Calculated properties

compound  symmetry  system  functional  remark  result
Mo2V5  -  (100)-cut slab, approximately 9 Å thick, {332} in cubic notation, with tantalum replacing the outermost vanadium  LDA  -  E_vac − EF 3.88 eV
ScZr2Zn3  P4/mmm  -  HSE06  -  near-Fermi-level density of states (DOS, window half-width ≈ 0.4 eV) 0.506 states/eV per atom
HgSSn(11-20) surface  P3m1, no. 156  slab thickness = 9.9 Å  r²SCAN  -  avg. NN distance rNN 2.675 Å; min. internuclear distance 2.554 Å
Ca4SnGeTe6  C2/m  -  WC  doubtful: it includes the strain energy of another functional's geometry  mixing enthalpy with respect to Immm Ca2SnTe3 and Immm Ca2GeTe3 0.345 meV/atom
Al2Co3Cu2(11-20) surface  R3m, no. 160  slab thickness = 5.2 Å  N12  -  near-Fermi-level density of states (DOS, window half-width ≈ 0.2 eV) 0.862 states/eV per atom; near-EF spin polarization -58.44 %; largest local magnetic moment (spin contribution) 1.716 μB
MgO3Zn2  I-4m2, no. 119  neutral hydrogen interstitial (H_i), 30-atom simulation cell, with respect to the elemental phases  r²SCAN  -  formation enthalpy 1.77 eV
Ru6Si5Ti  C2/m, no. 12  neutral vacancy on the ruthenium sublattice (VRu) (next to 6 Ru, 7 Si and 1 Ti), 36-atom simulation cell, with respect to the elemental phases  r²SCAN  doubtful  formation enthalpy 2.09 eV
NiPtV6  Pm-3, no. 200  neutral nickel antisite on the vanadium site (Ni_V), 32-atom simulation cell, with respect to the elemental phases  HSE06  doubtful: it includes the strain energy of another functional's geometry  formation enthalpy 0.55 eV
Cd3Hg3S4Se2  P3m1, no. 156  arsenic at the selenium position (AsSe) (next to 4 Cd), substituted fraction x = 1/6  M06-SX  -  calculated widest gap in the density of states around EF 0.533 eV; calculated energy of the lowest unoccupied state relative to the highest occupied state 0.000 eV
Pd5Zn(10-10) surface  P-62m, no. 189  slab thickness = 8.2 Å  r²SCAN  -  avg. NN distance rNN 2.649 Å; separation of the film's two opposite outermost atomic planes 6.781 Å; min. internuclear distance 2.617 Å
S2Sc2Se(1 0 0) surface  Immm, no. 71  slab thickness = 14.9 Å  r²SCAN  -  electron affinity (EA) 3.90 eV
AsP  -  Ge substituting for As in a sheet, 6.25% Ge  HSE06  -  ionization potential (IP) 5.88 eV
Al4AsGa4P7  P1, no. 1  neutral hydrogen interstitial (H_i), calculated in a cell of 32 atoms  r²SCAN  -  calculated widest gap in the density of states around EF 1.165 eV; calculated energy of the lowest unoccupied state relative to the highest occupied state 0.000 eV
Nb3In  Pm-3n  Ni substituting for In, 1 in 8  r2SCAN+rVV10  -  near-Fermi-level density of states (DOS, window half-width ≈ 0.4 eV) 1.200 states/eV per atom
TeAsCl  P3m1  sheet, 1 layer  LDA  -  mh* (harmonic average over directions) 0.885 mₑ
Co8W  I4/mmm, no. 139  -  HSE06  doubtful: it includes the strain energy of another functional's geometry  ΔEf 0.11 eV/atom